Computed values

Calculations on a C atom (bonded to 3 H and C; one of 6 alike) of intact adsorbed SiH2(NHtBu)2 on clean m-HfO₂(1̄11) (coverage 0.76 per nm²) with r²SCAN ΔSCF on r²SCAN+rVV10 geometries (remark: not checked against measurements; at best metastable, as a reacted form is lower) yield a core-level C 1s binding-energy shift (relative to C bonded to 3 H and C in gaseous SiH2(NHtBu)2) of -0.22 eV, an initial-state part of the C 1s shift (relative to C bonded to 3 H and C in gaseous SiH2(NHtBu)2) of 0.76 eV and a final-state (screening) part of the C 1s shift (relative to C bonded to 3 H and C in gaseous SiH2(NHtBu)2) of -0.98 eV.
With PBEsol ΔSCF on r²SCAN+rVV10 geometries, we obtain for a C atom (in C4H12NSi; bonded to 2 H, N and C; one of 2 alike) of reacted SiH2(NEt2)2 (split into C4H12NSi (on Si) and C4H10N (on Si)) on bare (100)-oriented silicon surface with asymmetric dimers in a primitive (2×2) pattern (coverage 0.42 per nm²) (remark: not checked against measurements; other products may be lower) a core-level C 1s binding-energy shift (relative to C bonded to 2 H, N and C in gaseous SiH2(NEt2)2) of -0.11 eV.
With r²SCAN ΔSCF on r²SCAN+rVV10 geometries, we obtain for a C atom (in CH3O; bonded to 3 H and O) of the adsorbed product of the step OH* + MeOH → OMe* + H2O on hydroxylated w-ZnO(0001) with a bridging OH coverage of 5.6 nm⁻² (coverage 0.92 per nm²) (remark: not checked against measurements; the slab has an unscreened polarization field; the product may have lower forms) a core-level C 1s binding-energy shift (relative to C bonded to 3 H and O in gaseous MeOH) of -2.68 eV, an initial-state part of the C 1s shift (relative to C bonded to 3 H and O in gaseous MeOH) of -0.89 eV and a final-state (screening) part of the C 1s shift (relative to C bonded to 3 H and O in gaseous MeOH) of -1.79 eV.
With PBEsol ΔSCF on r²SCAN+rVV10 geometries, we obtain for a C atom (in a molecule with no bond to the surface; bonded to 2 H, C and Ru; one of 2 alike) of intact adsorbed (2,4-dimethylpentadienyl)(ethylcyclopentadienyl)ruthenium on surface-hydroxylated (0001) α-Al₂O₃ (areal density of bridging OH = 15.3 nm⁻²) (coverage 0.73 per nm²) (remark: not checked against measurements) a core-level C 1s binding-energy shift (relative to C bonded to 2 H, C and Ru in gaseous Ru(EtCp)(dmpd)) of -1.05 eV.
With HSE06 ΔSCF on r²SCAN+rVV10 geometries, we obtain for a C atom (in C6H18N3O3Zr; bonded to 3 H and N; one of 5 alike) of the adsorbed product of the step O-Zr(NMe2)3* + O3 → O-Zr(NMe2)2(NMeCH2-OOOH)* (earlier: Zr(NMe2)4 binds at O-H and loses NMe2 as HNMe2) on α-cristobalite SiO2(101) with 4.9 single silanols per nm² (coverage 0.61 per nm²) (remark: not checked against measurements; the product may have lower forms) a core-level C 1s binding-energy shift (relative to C bonded to 3 H and N in gaseous Zr(NMe2)4, a mean over 8 such atoms) of -0.03 eV.
Calculations on a C atom (bonded to H, 2 C and Ni, and to Mo of the surface; one of 2 alike) of intact adsorbed NiCp2 on pristine Mo(110) (coverage 0.89 per nm²) with PBEsol ΔSCF on r²SCAN+rVV10 geometries (remark: not checked against measurements; partly dissociated, with a bond stretched by over 18%; at best metastable, as a reacted form is lower) yield a core-level C 1s binding-energy shift (relative to C bonded to 4 H in gaseous CH4, after adding the adsorbate-free surface's work function) of -1.81 eV.
With RPBE ΔSCF on r²SCAN+rVV10 geometries, we obtain for a C atom (bonded to 2 H, O and C) of intact adsorbed EtOH on pristine Pd(111) (coverage 0.95 per nm²) (remark: not checked against measurements) a core-level C 1s binding-energy shift (relative to C bonded to 2 H, O and C in gaseous EtOH, after adding the adsorbate-free surface's work function) of -1.31 eV.
With r²SCAN ΔSCF on r²SCAN+rVV10 geometries, we obtain for a C atom (bonded to 3 H and Al, and to Ti of the surface) of intact adsorbed AlMe3 on bare anatase TiO2(101) (coverage 0.86 per nm²) (remark: not checked against measurements) a core-level C 1s binding-energy shift (relative to C bonded to 3 H and Al in gaseous AlMe3) of -0.84 eV, an initial-state part of the C 1s shift (relative to C bonded to 3 H and Al in gaseous AlMe3) of 0.94 eV and a final-state (screening) part of the C 1s shift (relative to C bonded to 3 H and Al in gaseous AlMe3) of -1.78 eV.
With RPBE ΔSCF on r²SCAN+rVV10 geometries, we obtain for a C atom (bonded to H and 2 C, and to Rh of the surface; one of 6 alike) of intact adsorbed CoCp2 on pristine Rh(111) (coverage 1.01 per nm²) (remark: not checked against measurements; partly dissociated, with a bond stretched by over 18%; includes a rearrangement of the slab) a core-level C 1s binding-energy shift (relative to C bonded to 4 H in gaseous CH4, after adding the adsorbate-free surface's work function) of -1.64 eV.
With PBEsol ΔSCF on r²SCAN+rVV10 geometries, we obtain for a C atom (in C2H6N; bonded to 3 H and N; one of 2 alike) of reacted Ta(NMe2)5 (split into C8H24N4Ta (on Co and Si) and C2H6N (on Si)) on bare CoSi2(111), ending in a Si-Co-Si trilayer (coverage 0.91 per nm²) (remark: not checked against measurements; other products may be lower) a core-level C 1s binding-energy shift (relative to C bonded to 3 H and N in gaseous Ta(NMe2)5, after adding the adsorbate-free surface's work function) of -0.21 eV.
Calculations on a C atom (bonded to H and 2 C, and to Si of the surface) of intact adsorbed RuCp2 on Si₀.₅Ge₀.₅(100)-p(2×2) (clean, asymmetric-dimer model) (coverage 0.82 per nm²) with r²SCAN ΔSCF on r²SCAN+rVV10 geometries (remark: not checked against measurements; one random arrangement of the alloy; partly dissociated, with a bond stretched by over 18%) yield a core-level C 1s binding-energy shift (relative to C bonded to H, 2 C and Ru in gaseous RuCp2) of -0.84 eV, an initial-state part of the C 1s shift (relative to C bonded to H, 2 C and Ru in gaseous RuCp2) of 1.09 eV and a final-state (screening) part of the C 1s shift (relative to C bonded to H, 2 C and Ru in gaseous RuCp2) of -1.93 eV.
Calculations on a C atom (in C3H9Si; bonded to 3 H and Si; C-Si 1.88 Å) of reacted SiMe3Cl (split into C3H9Si (on O) and Cl (on Y)) on Y₂O₃(111) (bixbyite, hydroxylated, bridging OH: 3.1 nm⁻²) (coverage 0.52 per nm²) with HSE06 ΔSCF on r²SCAN+rVV10 geometries (remark: not checked against measurements; other products may be lower) yield a core-level C 1s binding-energy shift (relative to C bonded to 3 H and Si in gaseous SiMe3Cl) of -1.50 eV.
Calculations on a C atom (in C3H9Si; bonded to 3 H and Si; one of 3 alike) of the adsorbed product of the step SiMe3(NMe2) → SiMe3* + NMe2* on beta-Ga₂O₃ (010) (clean surface) (coverage 0.73 per nm²) with PBEsol ΔSCF on r²SCAN+rVV10 geometries (remark: not checked against measurements; the surface is metastable, as it has a lower form; the product may have lower forms) yield a core-level C 1s binding-energy shift (relative to C bonded to 3 H and Si in gaseous SiMe3(NMe2)) of 0.18 eV.
Calculations on a C atom (in C3H7AlO; bonded to H, O and 2 C) of the adsorbed product of the step O-H* + O-AlMe(OiPr)* → (O)2Al(OiPr)* + CH4 (earlier: AlMe2(OiPr) monomer binds at O-H and loses Me as CH4) on InGaZnO₄ (amorphous, 6.9 surface OH per nm²) (coverage 0.86 per nm²) with HSE06 ΔSCF on r²SCAN+rVV10 geometries (remark: not checked against measurements; one small patch, and a learned potential made the glass; the surface is metastable, as it has a lower form; the product may have lower forms) yield a core-level C 1s binding-energy shift (relative to C bonded to H, O and 2 C in gaseous AlMe2(OiPr)) of -0.41 eV.
Calculations on a C atom (in C4H10AlO; bonded to 3 H and Al) of the adsorbed product of the step Ge-H* + AlMe2(OiPr) → Ge-AlMe(OiPr)* + CH4 on Ge(100)-(2×1), with one H on each dimer atom (coverage 0.78 per nm²) with r²SCAN ΔSCF on r²SCAN+rVV10 geometries (remark: not checked against measurements; the product may have lower forms) yield a core-level C 1s binding-energy shift (relative to C bonded to 3 H and Al in gaseous AlMe2(OiPr)) of -1.22 eV, an initial-state part of the C 1s shift (relative to C bonded to 3 H and Al in gaseous AlMe2(OiPr)) of 0.46 eV and a final-state (screening) part of the C 1s shift (relative to C bonded to 3 H and Al in gaseous AlMe2(OiPr)) of -1.68 eV.
Calculations on a C atom (bonded to H and 2 C; C-C 1.36 to 1.42 Å; one of 2 alike) of intact adsorbed HfCp(NMe2)3 on beta-Si₃N₄ (0001) (clean surface) (coverage 0.67 per nm²) with HSE06 ΔSCF on r²SCAN+rVV10 geometries (remark: not checked against measurements; the surface is metastable, as it has a lower form; partly dissociated, with a bond stretched by over 18%; at best metastable, as a reacted form is lower) yield a core-level C 1s binding-energy shift (relative to C bonded to H, 2 C and Hf in gaseous HfCp(NMe2)3) of -0.06 eV.
Calculations on a C atom (bonded to 1 C at 1.51 Å and 3 Si at 1.94 to 1.98 Å; bonded to the added C; 1.1 Å into the 4H-SiC from the interface) at interstitial C (charge +1; spin moment 1 μB; 0.9 Å into the 4H-SiC from the interface) in a stack of SiO2 on 4H-SiC(1-100) with PBEsol ΔSCF on HSE06 geometries (remark: atoms' shifts narrowly missed their lab check; one small model of the interface; the mean of any spin-split line; includes a wider rearrangement of the stack; atoms move off their sites) yield a core-level C 1s binding-energy shift (relative to the mean line inside the 4H-SiC without the defect) of 1.52 eV.
Calculations on a C atom (bonded to H, 2 C and Mo, and to Co of the surface) of intact adsorbed Mo(C6H6)2 on bare Co(0001) (coverage 1.19 per nm²) with PBEsol ΔSCF on r²SCAN+rVV10 geometries (remark: not checked against measurements; partly dissociated, with a bond stretched by over 18%) yield a core-level C 1s binding-energy shift (relative to C bonded to H, 2 C and Mo in gaseous Mo(C6H6)2, after adding the adsorbate-free surface's work function) of -0.66 eV.
Calculations on a C atom (bonded to H, 2 C and Mg; one of 7 alike) of intact adsorbed MgCp2 on GaAs(110) (clean surface) (coverage 0.74 per nm²) with PBEsol ΔSCF on r²SCAN+rVV10 geometries (remark: not checked against measurements; partly dissociated, with a bond stretched by over 18%) yield a core-level C 1s binding-energy shift (relative to C bonded to H, 2 C and Mg in gaseous MgCp2) of -1.06 eV.
Calculations on a C atom (in CH3; bonded to 3 H, and to 3 W of the surface; one of 3 alike) of the adsorbed product of the step AlMe* → Al* + Me* (earlier: AlMe3 monomer dissociates at its bond to Me, then the fragment gives Me to the face) on pristine W(110) (coverage 0.88 per nm²) with r²SCAN ΔSCF on r²SCAN+rVV10 geometries (remark: not checked against measurements; the product may have lower forms) yield a core-level C 1s binding-energy shift (relative to C bonded to 3 H and Al in gaseous AlMe3, after adding the adsorbate-free surface's work function) of -0.10 eV, an initial-state part of the C 1s shift (relative to C bonded to 3 H and Al in gaseous AlMe3, after adding the adsorbate-free surface's work function) of 3.16 eV and a final-state (screening) part of the C 1s shift (relative to C bonded to 3 H and Al in gaseous AlMe3, after adding the adsorbate-free surface's work function) of -3.26 eV.
With RPBE ΔSCF on r²SCAN+rVV10 geometries, we obtain for a C atom (bonded to O and S, and to N of the surface) of intact adsorbed COS on TiN(100) (clean surface) (coverage 0.86 per nm²) (remark: not checked against measurements) a core-level C 1s binding-energy shift (relative to C bonded to O and S in gaseous COS, after adding the adsorbate-free surface's work function) of -5.64 eV.
Calculations on the (Al_Si–Si_C) defect complex in 4H-SiC (4H polytype, charge +1, on the Si site with 4 C at 1.88 to 1.89 Å and the C site with 4 Si at 1.89 Å, atom: C with 3 Si at 1.86 to 1.92 Å and 1 Al at 1.92 Å, 1.9 Å from the defect) with HSE06 ΔSCF on r²SCAN geometries (remark: such values missed their lab check) yield a core-level C 1s binding-energy shift (relative to the same site in the perfect crystal) of 0.09 eV and a core-level C 1s binding-energy shift (relative to the mean over C's sites in the perfect crystal) of 0.06 eV.
With PBEsol ΔSCF on r²SCAN+rVV10 geometries, we obtain for a C atom (bonded to 2 H, C and Al; C-C 1.54 Å, C-Al 2.00 Å) of intact adsorbed AlEt3 on clean m-ZrO₂(1̄11) (coverage 0.75 per nm²) (remark: not checked against measurements) a core-level C 1s binding-energy shift (relative to C bonded to 2 H, C and Al in gaseous AlEt3) of -0.95 eV.
With PBEsol ΔSCF on r²SCAN+rVV10 geometries, we obtain for a C atom (in C9H15Pt; bonded to H, 2 C and Pt, and to Ru of the surface; C-C 1.46 to 1.48 Å, C-Pt 2.41 Å, C-surface Ru 2.32 Å; one of 2 alike) of the adsorbed product of the step Pt(MeCp)Me3 → C9H15Pt* + H* (Pt(MeCp)Me3 dissociates at a C-H bond of the ring's methyl) on pristine Ru(0001) (coverage 0.99 per nm²) (remark: not checked against measurements; the product may have lower forms) a core-level C 1s binding-energy shift (relative to C bonded to H, 2 C and Pt in gaseous Pt(MeCp)Me3, C-C 1.43 Å, C-Pt 2.33 Å, after adding the adsorbate-free surface's work function) of 0.14 eV.
Calculations on a C atom (in C6H18N3Si; bonded to 3 H and N; C-N 1.48 Å; one of 5 alike) of reacted SiH(NMe2)3 (split into C6H18N3Si (on Ir) and H (on Ir)) on pristine Ir(111) (coverage 0.98 per nm²) with RPBE ΔSCF on r²SCAN+rVV10 geometries (remark: not checked against measurements; other products may be lower) yield a core-level C 1s binding-energy shift (relative to C bonded to 3 H and N in gaseous SiH(NMe2)3, after adding the adsorbate-free surface's work function) of -0.26 eV.